DFT results

We ran B3LYP-D4/C-PCM with 12 explicit outer waters on [VOF(H2O)4]⁺ dissolved in water (octahedral, one unpaired electron) and found that its average vanadium–fluorine bond length is 1.890 angstrom, its average V=O bond length is 1.591 angstrom, its average vanadium–water bond length is 2.125 angstrom, its hydrogen-bond number NHB (donor: solute, acceptor: outer waters) is 8 and its number of hydrogen bonds donated to the solute by outer-shell water molecules is 3.